Relaxed structures from a DFT study of an O vacancy near the interface of SiO2 on Ge(001)

They can include metastable forms and reference structures, such as a clean host or a free molecule. Learned potentials proposed many of the starting structures, and made any amorphous part.

A periodic cell (Ge96H4O70Si30, charge +2), relaxed in r2SCAN:
200
Lattice="11.3532 0 0 0 11.3532 0 -0.0758 -0.4005 28.642" pbc="T T T"
O 8.084 7.883 0.046
O 11.302 5.649 0.364
O 5.573 11.124 0.363
Ge 9.847 10.076 0.582
Ge 6.669 1.066 0.838
Ge 6.896 6.829 0.8
Ge 10.239 4.333 0.872
Ge 3.639 3.68 0.993
Ge 4.449 9.958 1.033
Ge 1.997 1.823 1.066
Ge 1.107 6.752 1.116
Ge 11.153 8.548 2.142
Ge 8.415 5.445 2.163
Ge 8.409 11.245 2.173
Ge 0.039 2.694 2.283
Ge 5.483 2.695 2.254
Ge 5.616 8.279 2.333
Ge 2.697 5.432 2.402
Ge 2.822 11.256 2.355
Ge 9.855 1.284 3.6
Ge 7.004 4.071 3.618
Ge 9.801 7.004 3.56
Ge 1.305 9.807 3.627
Ge 4.153 6.9 3.708
Ge 7.074 9.766 3.653
Ge 4.237 1.249 3.798
Ge 1.302 4.089 3.845
Ge 8.439 2.684 5.07
Ge 5.614 5.495 5.105
Ge 11.205 5.597 5.104
Ge 2.722 8.371 5.082
Ge 8.456 8.356 5.114
Ge 11.265 11.224 5.082
Ge 2.781 2.669 5.203
Ge 5.659 11.162 5.151
Ge 1.325 1.257 6.54
Ge 7.058 1.263 6.531
Ge 9.82 4.141 6.5
Ge 7.018 6.94 6.505
Ge 1.316 6.967 6.527
Ge 4.165 9.766 6.507
Ge 9.874 9.786 6.513
Ge 4.205 4.107 6.56
Ge 11.265 2.723 7.929
Ge 5.59 8.351 7.936
Ge 5.626 2.678 7.978
Ge 2.759 5.54 7.954
Ge 8.425 5.538 7.969
Ge 11.278 8.385 7.986
Ge 2.755 11.191 7.958
Ge 8.462 11.199 7.964
Ge 9.872 1.296 9.341
Ge 7.006 9.777 9.344
Ge 4.181 1.255 9.367
Ge 1.347 4.11 9.365
Ge 7.029 4.117 9.388
Ge 4.186 6.95 9.364
Ge 9.847 6.956 9.388
Ge 1.341 9.806 9.396
Ge 11.274 -0.089 10.805
Ge 2.765 2.676 10.809
Ge 8.463 2.686 10.796
Ge 5.598 5.532 10.81
Ge 11.293 5.535 10.809
Ge 2.786 8.383 10.792
Ge 8.412 8.389 10.813
Ge 5.598 11.185 10.805
Ge 7.042 1.249 12.183
Ge 4.202 4.086 12.208
Ge 9.895 4.078 12.209
Ge 1.375 6.979 12.185
Ge 6.991 6.971 12.235
Ge 4.177 9.787 12.244
Ge 9.811 9.874 12.183
Ge 1.345 1.284 12.264
Ge 11.29 8.487 13.523
Ge 5.644 2.64 13.626
Ge 2.796 5.529 13.608
Ge 8.444 5.504 13.577
Ge 2.744 -0.167 13.697
Ge 8.405 -0.115 13.722
Ge 11.287 2.691 13.731
Ge 5.566 8.377 13.717
Ge 9.919 6.981 14.821
Ge 7.083 4.057 15.006
Ge 4.183 1.265 15.054
Ge 1.33 4.222 15.078
Ge 4.13 6.953 15.117
Ge 1.337 9.756 15.125
Ge 6.966 9.798 15.144
Ge 9.84 1.283 15.174
Ge 0.369 6.188 16.246
Ge 3.041 3.006 16.331
Ge 8.689 8.466 16.284
Ge 5.497 5.307 16.352
Ge 2.238 7.861 16.387
Ge 8.796 3.078 16.466
Ge 11.011 10.928 16.538
Ge 5.54 -0.104 16.566
H 9.875 4.149 16.61
O 9.942 9.561 16.826
O 4.232 4.195 16.885
O 6.648 1.011 17.367
O 6.49 5.686 17.776
O 10.851 6.064 17.789
O 8.262 7.676 17.782
H 2.543 8.202 17.841
O 4.604 10.435 17.843
O 2.439 2.335 17.855
O 8.374 2.727 18.149
O 5.681 8.077 18.148
O 11.295 0.017 18.227
Si 6.933 7.087 18.477
Si 7.041 1.947 18.641
O 1.255 4.505 18.727
O 5.867 2.98 18.991
Si 5.18 9.387 18.956
Si 2.218 3.285 19.151
Si 0.162 5.596 19.197
O 8.98 10.605 19.375
Si 10.583 10.752 19.562
O 3.573 3.967 19.662
O 6.451 9.991 19.716
O 0.867 6.883 19.884
O 11.114 9.259 19.867
O 7.281 1.103 19.985
O 4.067 8.933 20.009
O 10.411 4.921 20.141
O 7.285 7.018 20.069
Si 5.075 3.752 20.152
Si 7.653 10.908 20.236
O 1.622 2.427 20.378
O 5.62 5.222 20.447
O 10.897 0.377 20.805
Si 0.534 8.198 20.776
O 9.576 2.625 21.226
Si 6.897 5.87 21.161
Si 9.59 4.24 21.349
O 8.082 4.787 21.288
O 1.873 8.913 21.345
Si 3.426 8.473 21.416
O 5.121 2.991 21.578
O 3.421 6.848 21.555
O 1.709 4.581 21.842
O 7.854 10.648 21.81
Si 10.469 1.457 21.925
Si 1.638 2.931 21.927
O 11.068 7.674 22.079
Si 2.694 5.731 22.495
O 0.382 2.194 22.605
O 4.211 9.236 22.617
O 6.485 6.372 22.653
O 2.905 2.457 22.796
O 10.319 4.608 22.754
Si 4.276 3.303 22.93
O 9.679 0.671 23.102
Si 8.177 0.09 23.183
O 3.894 4.868 23.165
O 7.19 1.348 23.398
O 1.76 6.592 23.502
Si 0.357 7.417 23.552
O 4.919 0.221 23.871
Si 4.371 10.064 24.008
O 5.138 2.812 24.18
Si 9.92 5.168 24.21
O 8.327 5.335 24.168
Si 7.067 6.32 24.171
O 0.61 8.871 24.203
Si 5.907 1.402 24.394
O 10.665 6.58 24.449
O 7.918 10.42 24.415
O 7.567 7.813 24.512
O 2.905 10.199 24.659
O 5.484 9.334 24.952
Si 7.093 9.222 25.12
Si 1.605 9.5 25.286
O 6.131 5.756 25.394
O 10.242 4.185 25.463
O 8.299 2.472 25.991
O 2.157 8.294 26.223
O 0.758 10.557 26.191
Si 6.803 2.029 26.489
Si 9.18 3.695 26.583
H 9.579 7.726 26.654
O 7.513 9.231 26.699
O 6 3.434 26.836
Si 6.519 4.973 26.777
O 8.148 4.919 26.966
Si 8.637 8.429 27.548
Si 2.398 8.306 27.807
Si 0.805 10.837 27.781
O 7.017 1.191 27.86
O 1.685 0.817 28.047
O 9.868 3.179 27.955
O 5.908 5.746 28.083
H 3.876 3.646 28.194
O 3.911 8.708 28.196
O 2.001 6.864 28.382
O 1.449 9.482 28.46
O 10.758 -0.324 28.572

A periodic cell (Ge96H4O70Si30, charge +1, net moment 1 μB), relaxed in r2SCAN:
200
Lattice="11.3532 0 0 0 11.3532 0 -0.0758 -0.4005 28.642" pbc="T T T"
O 11.32 5.686 0.298
O 5.617 11.234 0.335
Ge 9.82 10.125 0.602
Ge 6.896 6.892 0.779
Ge 10.259 4.382 0.871
Ge 6.686 1.134 1.006
Ge 3.648 3.698 1.028
Ge 1.129 6.825 0.996
Ge 1.985 1.881 1.111
Ge 4.513 10.059 1.073
Ge 8.428 5.503 2.123
Ge 11.178 8.58 2.099
Ge 8.439 11.299 2.239
Ge 5.46 2.736 2.344
Ge 0.041 2.767 2.303
Ge 2.705 5.521 2.337
Ge 5.662 8.359 2.336
Ge 2.841 11.312 2.354
Ge 9.882 1.344 3.647
Ge 7.017 4.136 3.629
Ge 9.819 7.04 3.555
Ge 1.316 9.846 3.616
Ge 4.171 6.953 3.688
Ge 7.111 9.801 3.712
Ge 1.329 4.172 3.835
Ge 4.215 1.284 3.864
Ge 8.435 2.731 5.073
Ge 5.615 5.544 5.091
Ge 11.213 5.633 5.092
Ge 2.723 8.398 5.058
Ge 8.478 8.371 5.121
Ge 11.277 11.247 5.079
Ge 2.76 2.719 5.207
Ge 5.657 11.187 5.163
Ge 7.059 1.291 6.542
Ge 9.824 4.171 6.507
Ge 1.321 6.994 6.529
Ge 7.016 6.964 6.519
Ge 4.156 9.782 6.514
Ge 9.887 9.805 6.528
Ge 1.316 1.286 6.553
Ge 4.211 4.139 6.561
Ge 11.246 2.731 7.922
Ge 2.752 5.552 7.939
Ge 5.574 8.36 7.925
Ge 2.74 11.204 7.944
Ge 8.457 11.209 7.948
Ge 5.613 2.692 7.965
Ge 8.412 5.546 7.957
Ge 11.279 8.395 7.98
Ge 6.993 9.782 9.337
Ge 4.168 1.256 9.363
Ge 9.86 1.295 9.351
Ge 1.336 4.112 9.359
Ge 7.024 4.111 9.39
Ge 4.171 6.955 9.37
Ge 9.839 6.953 9.385
Ge 1.336 9.807 9.404
Ge 11.256 -0.102 10.794
Ge 2.74 2.663 10.784
Ge 8.435 2.663 10.788
Ge 5.581 5.519 10.784
Ge 11.266 5.512 10.786
Ge 2.762 8.371 10.79
Ge 8.392 8.379 10.782
Ge 5.574 11.174 10.776
Ge 7.005 1.221 12.185
Ge 9.876 4.044 12.208
Ge 4.179 4.069 12.186
Ge 6.981 6.945 12.213
Ge 1.335 6.951 12.18
Ge 4.17 9.769 12.24
Ge 9.787 9.848 12.177
Ge 1.328 1.264 12.262
Ge 8.427 5.477 13.544
Ge 11.235 8.436 13.505
Ge 5.607 2.624 13.594
Ge 2.756 5.485 13.569
Ge 8.354 -0.167 13.696
Ge 11.252 2.64 13.725
Ge 5.544 8.326 13.683
Ge 2.727 11.158 13.676
Ge 9.872 6.931 14.852
Ge 7.051 4.042 14.977
Ge 4.158 1.247 15.054
Ge 1.314 4.165 15.071
Ge 4.088 6.908 15.076
Ge 1.304 9.708 15.076
Ge 6.945 9.709 15.147
Ge 9.783 1.214 15.168
Ge 0.361 6.129 16.211
Ge 3.022 2.974 16.336
Ge 5.434 5.262 16.301
Ge 2.201 7.819 16.337
Ge 8.634 8.371 16.346
Ge 8.738 3.03 16.431
Ge 5.522 -0.163 16.507
Ge 10.955 10.815 16.461
H 9.826 4.085 16.622
O 4.237 4.124 16.928
O 9.956 9.411 16.872
O 6.742 0.8 17.384
O 6.29 5.619 17.835
O 10.917 5.933 17.811
H 2.501 8.16 17.795
O 4.541 10.486 17.847
O 8.137 7.576 17.867
O 2.524 2.422 17.961
O 5.563 8.099 17.995
O 11.302 -0.053 18.144
O 8.25 2.747 18.14
Si 6.726 7.047 18.442
Si 7.08 1.762 18.628
O 1.611 4.767 18.846
Si 5.128 9.383 18.875
O 5.746 2.544 19.124
Si 2.384 3.407 19.218
Si 0.316 5.668 19.207
O 9.014 10.382 19.297
Si 10.562 10.841 19.502
O 6.438 9.926 19.636
O 0.791 7.08 19.843
O 7.468 0.965 19.988
O 3.748 3.929 19.957
O 4.089 8.903 20.002
O 6.735 7.002 20.079
O 10.748 4.829 20.228
O 11.236 9.555 20.192
Si 7.709 10.726 20.159
Si 5.207 3.434 20.309
O 1.662 2.549 20.39
O 10.592 0.763 20.503
O 6.143 4.583 20.826
Si 0.572 8.301 20.877
Si 6.941 5.912 21.249
O 8.488 5.518 21.281
O 9.296 2.948 21.354
Si 9.724 4.52 21.427
Si 3.51 8.339 21.384
O 3.501 6.702 21.452
O 1.986 8.841 21.451
O 7.897 10.438 21.745
Si 10.239 1.683 21.767
O 4.992 2.575 21.815
Si 1.497 3.042 21.913
O 1.699 4.667 21.906
O 11.147 7.691 22.171
O 0.182 2.346 22.463
Si 2.73 5.76 22.522
O 6.425 6.352 22.722
O 4.306 8.895 22.682
O 4.783 0.082 22.817
O 9.618 0.736 22.921
O 2.64 2.519 22.948
O 10.417 4.78 22.866
Si 8.195 0.021 23.03
O 7.144 1.285 23.02
Si 5.586 1.438 22.992
Si 4.021 3.262 23.181
O 3.905 4.842 23.251
O 1.911 6.697 23.537
Si 0.483 7.501 23.636
Si 4.35 10.133 23.718
O 4.984 2.423 24.162
O 8.425 5.698 24.233
Si 7.018 6.454 24.241
O 0.719 8.975 24.221
Si 9.982 5.336 24.317
O 2.918 10.442 24.377
O 8.011 10.52 24.366
O 7.234 8.014 24.543
O 10.863 6.661 24.604
O 5.479 9.928 24.857
Si 7.02 9.489 25.132
Si 1.739 9.709 25.222
O 6.13 5.763 25.42
O 10.2 4.243 25.482
O 8.283 2.47 25.987
O 2.435 8.577 26.147
O 0.886 10.747 26.122
H 9.501 8.057 26.529
Si 9.169 3.693 26.608
Si 6.85 2.043 26.68
O 5.953 3.43 26.736
O 7.435 9.505 26.695
Si 6.492 4.966 26.815
O 8.114 4.891 26.984
Si 8.547 8.615 27.514
Si 0.812 10.943 27.74
Si 2.464 8.431 27.76
O 9.898 3.194 27.949
O 1.629 0.942 28.067
O 5.867 5.673 28.138
O 7.203 1.509 28.169
H 3.909 3.592 28.218
O 1.909 6.983 28.179
O 3.957 8.718 28.285
O 10.71 -0.331 28.433
O 7.866 7.462 28.384
O 1.501 9.6 28.383

A periodic cell (Ge96H4O70Si30, charge +1, net moment 1 μB), relaxed in r2SCAN:
200
Lattice="11.3532 0 0 0 11.3532 0 -0.0758 -0.4005 28.642" pbc="T T T"
O 8.091 7.872 0.018
O 11.296 5.669 0.36
O 5.574 11.14 0.358
Ge 9.842 10.089 0.603
Ge 6.664 1.083 0.85
Ge 6.898 6.845 0.805
Ge 10.237 4.351 0.879
Ge 3.629 3.691 1.003
Ge 4.45 9.978 1.042
Ge 1.991 1.835 1.075
Ge 1.103 6.765 1.124
Ge 11.156 8.561 2.146
Ge 8.411 5.456 2.16
Ge 8.402 11.269 2.178
Ge 0.036 2.714 2.282
Ge 5.478 2.709 2.256
Ge 5.616 8.298 2.328
Ge 2.689 5.448 2.407
Ge 2.825 11.272 2.356
Ge 9.856 1.302 3.608
Ge 7 4.085 3.623
Ge 9.799 7.015 3.566
Ge 1.306 9.824 3.634
Ge 4.154 6.915 3.709
Ge 7.073 9.781 3.663
Ge 4.236 1.264 3.808
Ge 1.301 4.102 3.855
Ge 8.436 2.7 5.068
Ge 5.613 5.512 5.101
Ge 11.204 5.61 5.101
Ge 2.722 8.385 5.077
Ge 8.456 8.37 5.109
Ge 5.658 11.177 5.149
Ge 11.263 11.238 5.08
Ge 2.778 2.682 5.201
Ge 1.321 1.271 6.544
Ge 7.057 1.278 6.534
Ge 9.817 4.157 6.503
Ge 1.316 6.981 6.528
Ge 7.015 6.956 6.508
Ge 4.162 9.781 6.509
Ge 9.873 9.8 6.516
Ge 4.205 4.122 6.56
Ge 11.264 2.739 7.921
Ge 2.759 5.554 7.946
Ge 5.587 8.366 7.928
Ge 5.624 2.694 7.97
Ge 8.421 5.554 7.961
Ge 11.277 8.4 7.978
Ge 2.751 11.205 7.951
Ge 8.461 11.213 7.956
Ge 9.871 1.311 9.338
Ge 7.004 9.791 9.341
Ge 4.179 1.269 9.364
Ge 1.344 4.126 9.363
Ge 7.027 4.131 9.386
Ge 4.184 6.965 9.362
Ge 9.846 6.968 9.385
Ge 1.34 9.819 9.395
Ge 11.273 -0.073 10.792
Ge 2.763 2.69 10.796
Ge 8.46 2.698 10.784
Ge 5.596 5.547 10.799
Ge 11.29 5.547 10.799
Ge 2.785 8.397 10.782
Ge 8.411 8.403 10.799
Ge 5.596 11.199 10.791
Ge 7.038 1.263 12.177
Ge 4.199 4.1 12.201
Ge 9.89 4.089 12.204
Ge 1.373 6.993 12.18
Ge 6.991 6.984 12.227
Ge 4.178 9.802 12.238
Ge 9.81 9.888 12.175
Ge 1.344 1.298 12.257
Ge 11.288 8.501 13.505
Ge 5.642 2.656 13.608
Ge 2.792 5.542 13.592
Ge 8.443 5.519 13.562
Ge 2.742 -0.154 13.681
Ge 8.401 -0.103 13.703
Ge 11.287 2.703 13.716
Ge 5.565 8.39 13.701
Ge 9.916 6.998 14.812
Ge 4.179 1.282 15.043
Ge 7.077 4.075 14.995
Ge 1.329 4.233 15.071
Ge 4.129 6.964 15.104
Ge 1.333 9.77 15.114
Ge 6.965 9.81 15.136
Ge 9.839 1.291 15.161
Ge 0.368 6.201 16.226
Ge 3.04 3.021 16.313
Ge 5.49 5.321 16.337
Ge 8.687 8.481 16.268
Ge 8.792 3.087 16.44
Ge 2.233 7.871 16.365
Ge 5.537 -0.09 16.546
Ge 11.007 10.935 16.52
H 9.872 4.158 16.587
O 9.942 9.568 16.832
O 4.226 4.209 16.885
O 6.645 1.017 17.364
O 2.443 2.35 17.846
O 6.474 5.7 17.773
O 10.859 6.084 17.781
O 8.252 7.688 17.768
H 2.535 8.208 17.822
O 4.602 10.456 17.836
O 8.378 2.739 18.131
O 5.674 8.094 18.146
O 11.293 0.026 18.215
Si 6.926 7.102 18.463
Si 7.047 1.96 18.625
O 1.266 4.527 18.726
Si 5.177 9.409 18.946
O 5.876 2.995 18.986
Si 2.224 3.299 19.138
Si 0.168 5.615 19.185
O 8.979 10.613 19.373
Si 10.583 10.765 19.548
O 3.578 3.972 19.667
O 6.447 10.011 19.711
O 0.872 6.899 19.884
O 11.113 9.275 19.871
O 7.289 1.122 19.975
O 4.068 8.96 20.009
Si 5.083 3.761 20.147
O 10.42 4.941 20.135
O 7.279 7.034 20.058
Si 7.651 10.925 20.228
O 1.619 2.444 20.366
O 5.622 5.232 20.453
O 10.894 0.393 20.793
Si 0.536 8.214 20.774
O 9.578 2.646 21.216
Si 6.9 5.89 21.154
Si 9.597 4.261 21.34
O 8.09 4.812 21.284
O 1.875 8.929 21.346
Si 3.429 8.493 21.412
O 3.426 6.866 21.549
O 5.132 2.997 21.573
O 1.711 4.596 21.836
O 7.847 10.667 21.804
Si 10.469 1.474 21.912
Si 1.639 2.947 21.913
O 11.074 7.688 22.08
Si 2.699 5.745 22.485
O 0.384 2.208 22.594
O 6.492 6.395 22.648
O 4.212 9.251 22.618
O 10.324 4.622 22.748
O 2.907 2.47 22.78
Si 4.281 3.313 22.919
O 9.676 0.691 23.09
Si 8.175 0.109 23.176
O 3.9 4.879 23.15
O 7.187 1.365 23.398
O 1.768 6.604 23.497
Si 0.365 7.429 23.551
O 4.921 0.233 23.876
Si 4.375 10.074 24.012
O 5.132 2.823 24.176
Si 9.924 5.179 24.206
O 8.332 5.353 24.158
Si 7.074 6.339 24.167
O 0.619 8.881 24.204
Si 5.907 1.416 24.4
O 10.675 6.588 24.447
O 7.921 10.436 24.408
O 7.578 7.83 24.509
O 2.911 10.206 24.665
O 5.493 9.344 24.949
Si 7.103 9.238 25.122
Si 1.61 9.509 25.296
O 6.136 5.776 25.388
O 10.242 4.193 25.455
O 8.301 2.484 25.991
O 2.157 8.302 26.229
O 0.761 10.569 26.193
Si 6.804 2.046 26.495
Si 9.183 3.708 26.584
H 9.597 7.772 26.654
O 7.523 9.253 26.697
O 6.002 3.454 26.824
Si 6.522 4.993 26.776
O 8.152 4.934 26.954
Si 8.647 8.453 27.556
Si 2.397 8.317 27.817
Si 0.799 10.849 27.787
O 7.011 1.214 27.866
O 9.872 3.198 27.954
O 1.68 0.827 28.052
O 5.911 5.761 28.08
H 3.866 3.656 28.203
O 3.907 8.731 28.199
O 2.005 6.875 28.389
O 1.44 9.49 28.462
O 10.748 -0.314 28.566

A periodic cell (Ge96H4O70Si30, charge +2), relaxed in r2SCAN:
200
Lattice="11.3532 0 0 0 11.3532 0 -0.0758 -0.4005 28.642" pbc="T T T"
O 11.269 5.673 0.286
O 5.538 11.142 0.38
Ge 9.84 10.118 0.582
Ge 6.875 6.94 0.838
Ge 10.224 4.398 0.934
Ge 6.6 1.038 1.011
Ge 3.604 3.694 1.02
Ge 1.093 6.82 0.966
Ge 1.952 1.872 1.109
Ge 4.417 9.985 1.128
Ge 11.166 8.574 2.099
Ge 8.389 5.516 2.164
Ge 8.435 11.274 2.212
Ge 5.437 2.74 2.31
Ge 0.019 2.757 2.316
Ge 2.674 5.526 2.321
Ge 5.62 8.353 2.402
Ge 2.784 11.302 2.37
Ge 9.847 1.338 3.646
Ge 6.988 4.119 3.638
Ge 9.804 7.05 3.57
Ge 1.28 9.833 3.637
Ge 4.132 6.926 3.715
Ge 7.092 9.808 3.724
Ge 4.198 1.274 3.847
Ge 1.31 4.177 3.834
Ge 8.41 2.721 5.081
Ge 5.582 5.521 5.105
Ge 11.195 5.632 5.099
Ge 2.696 8.389 5.074
Ge 8.461 8.375 5.132
Ge 11.24 11.239 5.085
Ge 2.748 2.72 5.197
Ge 5.638 11.194 5.169
Ge 1.298 1.281 6.542
Ge 9.806 4.166 6.507
Ge 1.299 6.989 6.543
Ge 6.995 6.955 6.516
Ge 4.139 9.777 6.515
Ge 9.864 9.803 6.545
Ge 7.038 1.289 6.555
Ge 4.188 4.125 6.577
Ge 11.234 2.727 7.919
Ge 2.734 5.546 7.947
Ge 5.558 8.354 7.924
Ge 2.721 11.201 7.94
Ge 5.595 2.686 7.978
Ge 8.395 5.543 7.957
Ge 11.259 8.392 7.99
Ge 8.436 11.207 7.96
Ge 6.976 9.775 9.34
Ge 4.149 1.248 9.366
Ge 9.849 1.293 9.352
Ge 1.319 4.106 9.362
Ge 7.01 4.108 9.393
Ge 4.159 6.949 9.371
Ge 9.821 6.948 9.388
Ge 1.323 9.804 9.406
Ge 11.246 -0.104 10.797
Ge 2.726 2.659 10.786
Ge 8.426 2.662 10.788
Ge 5.57 5.515 10.786
Ge 11.252 5.508 10.786
Ge 2.752 8.367 10.789
Ge 8.378 8.375 10.784
Ge 5.557 11.167 10.776
Ge 6.993 1.216 12.178
Ge 9.866 4.043 12.208
Ge 4.17 4.062 12.186
Ge 1.327 6.945 12.176
Ge 6.972 6.941 12.215
Ge 4.158 9.763 12.242
Ge 9.777 9.844 12.175
Ge 1.32 1.261 12.266
Ge 8.421 5.476 13.545
Ge 11.233 8.434 13.498
Ge 5.602 2.618 13.592
Ge 2.748 5.479 13.567
Ge 8.342 -0.169 13.69
Ge 11.245 2.641 13.723
Ge 5.535 8.321 13.68
Ge 2.723 11.155 13.678
Ge 9.877 6.927 14.845
Ge 7.046 4.039 14.973
Ge 4.161 1.238 15.057
Ge 1.311 4.157 15.075
Ge 4.08 6.903 15.072
Ge 1.296 9.707 15.072
Ge 6.938 9.703 15.141
Ge 9.771 1.218 15.156
Ge 0.365 6.127 16.208
Ge 3.023 2.961 16.336
Ge 5.425 5.254 16.294
Ge 2.199 7.822 16.332
Ge 8.64 8.373 16.327
Ge 8.735 3.032 16.429
Ge 10.943 10.825 16.444
Ge 5.529 -0.171 16.515
H 9.821 4.088 16.625
O 4.238 4.111 16.93
O 9.937 9.432 16.874
O 6.767 0.774 17.391
O 6.285 5.611 17.826
O 10.938 5.937 17.819
O 8.156 7.551 17.837
H 2.505 8.167 17.788
O 4.562 10.487 17.871
O 2.544 2.399 17.965
O 5.592 8.105 17.982
O 11.279 -0.014 18.121
O 8.249 2.748 18.139
Si 6.744 7.038 18.416
Si 7.104 1.738 18.631
O 1.633 4.742 18.841
Si 5.161 9.376 18.882
O 5.759 2.494 19.148
Si 2.41 3.388 19.218
Si 0.354 5.664 19.202
O 9.064 10.328 19.359
Si 10.603 10.838 19.494
O 6.471 9.915 19.649
O 0.86 7.067 19.838
O 7.525 0.946 19.988
O 3.773 3.923 19.956
O 4.138 8.871 20.015
O 6.768 6.993 20.054
O 0.002 9.567 20.129
O 10.789 4.839 20.239
Si 7.744 10.706 20.179
Si 5.23 3.426 20.302
O 1.704 2.532 20.404
O 10.637 0.748 20.514
O 6.183 4.566 20.805
Si 0.636 8.304 20.847
Si 6.971 5.902 21.216
O 8.518 5.515 21.29
O 9.336 2.946 21.35
Si 9.757 4.518 21.42
Si 3.562 8.317 21.398
O 3.554 6.681 21.489
O 2.04 8.819 21.47
Si 10.28 1.681 21.763
O 5.023 2.592 21.837
O 7.9 10.438 21.778
Si 1.539 3.025 21.923
O 1.74 4.649 21.925
O 11.176 7.72 22.136
O 0.214 2.347 22.474
Si 2.759 5.749 22.546
O 6.443 6.352 22.688
O 4.355 8.883 22.699
O 4.819 0.081 22.788
O 9.649 0.747 22.925
O 10.435 4.783 22.872
Si 8.23 0.032 23.041
Si 5.617 1.438 22.972
O 2.676 2.499 22.969
O 7.176 1.297 23.057
Si 4.05 3.251 23.21
O 3.924 4.83 23.305
O 1.915 6.691 23.54
Si 0.509 7.537 23.599
Si 4.39 10.141 23.706
O 5.026 2.398 24.183
O 8.425 5.693 24.247
Si 7.041 6.497 24.188
O 0.764 9.005 24.187
Si 10 5.394 24.289
O 2.966 10.463 24.375
O 8.059 10.566 24.407
O 7.284 8.053 24.469
O 10.85 6.731 24.565
O 5.527 9.969 24.85
Si 7.06 9.504 25.118
Si 1.774 9.73 25.203
O 6.125 5.856 25.394
O 10.245 4.336 25.505
O 8.285 2.575 25.993
O 2.46 8.597 26.136
O 0.909 10.765 26.096
H 9.479 7.984 26.54
Si 9.216 3.832 26.62
O 7.443 9.467 26.687
O 5.942 3.546 26.776
Si 6.48 5.141 26.808
Si 6.993 2.369 26.889
O 8.097 4.974 26.973
Si 8.556 8.594 27.524
Si 2.422 8.409 27.743
Si 0.808 10.949 27.713
O 6.926 1.228 27.918
O 9.767 3.226 27.99
O 1.617 0.949 28.058
O 5.844 5.771 28.137
O 1.8 6.971 28.107
H 3.844 3.586 28.202
O 3.897 8.616 28.348
O 10.696 -0.325 28.39
O 7.869 7.479 28.44
O 1.483 9.601 28.359
